First-principles data

According to PET-OMat-S+D3(BJ) (machine-learned potential), AlIn2Ga9N12 (space group P31m) has a ΔH_f of -0.57 eV per atom.
According to SevenNet-l3i5 (machine-learned potential), lutetium nickel borocarbide (space group I4/mmm, no. 139) has a ΔH_f of -0.55 eV per atom.
At the r²SCAN+rVV10 level, a 2D slab of GeBiSbTe4 (space group R3m, no. 160) (1-layer) (remark: doubtful: it includes the strain energy of another functional's geometry) shows a ΔH_f of -0.10 eV per atom.
At the PBE level, Ni2AlSb (space group Pmm2) shows a ΔH_f of -0.21 eV per atom.
According to PBE, a 2D slab of HfNbSe4 (space group P2/m, no. 10) (1-layer) (remark: doubtful: it includes the strain energy of another functional's geometry) has a ΔH_f of -1.05 eV per atom.
At the r2SCAN level, a sheet of TiSnS2Se2 (space group C2/m) (1 layer) (remark: doubtful: it includes the strain energy of another functional's geometry) shows a ΔH_f of -0.85 eV per atom.
According to PBE+D3(BJ), a 2D slab of Hf2SSe2Te (space group Pm, no. 6) (1-layer) has a ΔH_f of -1.18 eV per atom.
According to PBEsol, Ga2ScAlO6 (space group R3, no. 146) has a ΔH_f of -2.64 eV per atom.
According to PBEsol, calcium magnesium metasilicate (space group R-3, no. 148) has a ΔH_f of -2.89 eV per atom. Measurements on CaMgSi2O6 (diopside, C2/c) find a formation enthalpy of -3200.6 kJ/mol (298 K).
At the r²SCAN+D3(BJ) level, a 2D slab of MoSeTe (space group Pmn21, no. 31) (1-layer) shows a ΔH_f of -0.38 eV per atom.
At the AM05 level, TiRh (space group R-3m) shows a ΔH_f of -0.47 eV per atom. When TiRh (phase not stated) is measured, the formation enthalpy is -143 kJ/mol (calorimetry at 1400 K, high-temperature mixing calorimetry).
According to PET-OMAD-S (machine-learned potential), AlIn5P5As (space group P1) has a ΔH_f of -0.25 eV per atom.